Compound  Symmetry  System  Theory  Remark  Result
W (110), bare  -  tetraisopropoxohafnium adsorbed on a full inhibitor layer of acetic acid (bound by AcOH → C2H3O2* + ½ H2; 7.4 per nm²), supercell area 1.48 nm², p_gas = 10 Pa  transition-state theory on r2SCAN+rVV10  not checked against measurements; with estimated vibrations  log10 of the equilibrium fractional coverage by the intact molecule at 250 °C, ignoring reactions -8.2
N on O's site in a stack of amorphous HfO2 and amorphous SiO2 between TiN(001) electrodes with 1.7 more O per nm²  -  10.5 Å from the electrode's outer plane at interface 1 (with the amorphous HfO2) and 1.7 Å from the boundary between the oxides, in the amorphous HfO2, at a site bonded to 3 Hf, 8.6×10¹³ per cm²  r²SCAN  one site in one model; the charge is unsure  charge state q(EF = EF,electrode) -1 e
methylated silica glass (SiCOH) with three Si atoms for every two methyl groups (simulation cell Si27C18O45H54)  -  one NH3 molecule, bottleneck geometry for a single cell: centre to nearest atom of the empty glass 1.74 Å, shortest guest–glass separation H···H 2.08 Å  PBE0-D3(BJ) on r2SCAN+rVV10 geometries  not checked against measurements; the glass is a bond-switching model; a lower path may be missing; the top is approximate, as no saddle converged  ETS − E_gas for permeation (TS: highest point of the easiest path through the glass, gas: free-gas reference state) 0.13 eV; overall diffusion barrier along the optimal minimum-energy path (MEP) through the glass, referenced to the lowest-energy site 0.61 eV
polar orthorhombic (Pca21) HfO2 with Ba on 6.25% of the cation sites and compensating vacancies on 3.12% of the O sites  -  stress-free, one quasi-random Hf30Ba2O62 cell, lowest unconstrained path found for polarization reversal in 32 formula units  r²SCAN  not checked against measurements  switching barrier Eb 28.7 meV per formula unit
the reaction CCH2CHC* → CCHCHC* + H* on Ir(211)  -  -  harmonic transition-state theory on rev-vdW-DF2  this method missed its lab check on barriers  log10 of the rate constant of the forward reaction in s⁻¹ at 200 °C 4.3; log10 of the rate constant of the forward reaction in s⁻¹ at 300 °C 5.8; log10 of the rate constant of the forward reaction in s⁻¹ at 400 °C 6.9; log10 of the reverse rate constant in s⁻¹ at 300 °C, per site at unit coverages 2.4
oxygen-vacancy–hydrogen complex near the interface of an amorphous Al2O3 film on amorphous InGaZnO4  -  z = 1.6 Å into amorphous InGaZnO4, with z = 0 at interface 2  HISS  one site in one model; the glass itself may hold the carrier; the passivant doesn't stay bonded at the defect; includes a wider rearrangement of the stack; an unsure charge correction; its depth differs with its charge; the same calculation in HSE06 missed its lab check  trap energy ET − EV for the +3/+1 transition, with respect to the a-InGaZnO4 valence band 3.22 eV
*Co(CO) → *Co + *CO on Co(0001)  -  -  harmonic transition-state theory on rev-vdW-DF2  this method missed its lab check on barriers  log10 of the rate constant of the forward reaction in s⁻¹ at 200 °C 11.8; log10 of the rate constant of the forward reaction in s⁻¹ at 300 °C 12.0; log10 of the rate constant of the forward reaction in s⁻¹ at 400 °C 12.1; log10 of the reverse rate constant in s⁻¹ at 300 °C, per site at unit coverages 10.9
TiCl4 adsorption on fluorinated monoclinic HfO2(001), bridging F coverage 7.6 nm⁻²  -  molecular adsorption, coverage 0.95 nm⁻²  RPBE-D3//r2SCAN+rVV10  not checked against measurements; one of several forms of this termination; the surface is metastable, as it has a lower form  adsorption energy (negative if bound) -1.38 eV
isolated system of one neutral scandium atom and one neutral tellurium atom  -  lowest state found, E(AB) − E(A) − E(B)  scalar-relativistic PBE0  not checked against measurements  two-body interaction energy at 2 Å separation -0.303 eV; two-body interaction energy at 2.2 Å separation -2.707 eV
amorphous In-Ga-Zn-O (In:Ga:Zn = 2:1:1)  -  In atom (bonded to 6 O; 3.04 Å from the defect) at interstitial H (charge -1; as a hydroxyl; nearest metals Ga at 2.4 Å, In at 2.5 Å, In at 2.6 Å, Zn at 2.7 Å and In at 3.0 Å)  LAK on r2SCAN geometries  such values missed their lab check, which had only other elements; a learned potential made the glass; it may ionize in a larger cell; metals trap two of the electrons, and in HSE06 such forms are almost never as stable as charge +1  ¹¹⁵In C_Q 189 MHz
LiPt7  #225  r2SCAN-optimized geometry  r2SCAN+SOC + Boltzmann transport with a constant mean free path  the same calculation in r2SCAN missed its lab check; the mean Hall coefficient's sign depends on the scattering that is assumed  weak-field ordinary Hall coefficient at 295 K -0.027 ×10⁻¹⁰ m³/C
amorphous Si3N4 with 4.3 NH2 and 4.3 NH per nm²  -  surface N atom (bonded to 4 Si; 4.0 Å below the adsorbate-free surface's top heavy atom) beside reacted NF3 (split into N2 (with N from the slab, with no bond to the surface), 2 × F (on Si) and HF (with H from the slab, with no bond to the surface)), coverage 0.86 per nm²  r2SCAN+rVV10  one small patch, and a learned potential made the glass; the surface is metastable, as it has a lower form; other products may be lower  smallest bonded N–Si distance 1.78 Å; longest N–Si bond length 1.92 Å